Simulation summary

optB86b-vdW predicts that Cs1 I2 Li1 (space group P4/nmm) has an atomic volume of 40 A^3/atom.
r2SCAN gives Al1 Cu1 Mg2 Se4 (space group I$\bar{4}$2m) (-3% biaxial strain in the (100) plane) (remark: without LO-TO splitting) a highest phonon wavenumber at q = 0 (without LO–TO splitting) of 361 1/cm.
r2SCAN predicts that Be3 Hg1 Te4 (space group P$\bar{4}$3m) (+3% biaxial strain in the (110) plane) (remark: doubtful) has a static dielectric constant of 11.
LDA predicts that Ni1 V1 (space group P2$_{1}$/m) (-1.6% uniaxial strain along [010]) has a calculated E$_{gap}$ of 0.0 eV.